Computed values

RuFe2AlC (P4/mmm); MACE-MPA-0 (machine-learned potential); lowest optical phonon at the zone centre (negative if imaginary) 48.00 cm⁻¹
ZnO (P3m1), -2.4% uniaxial strain along [11-20]; DD-RSH-CAM; calculated band gap 3.2 eV [lab value: unstrained ZnO (wurtzite, P63mc): band gap 3.37 eV]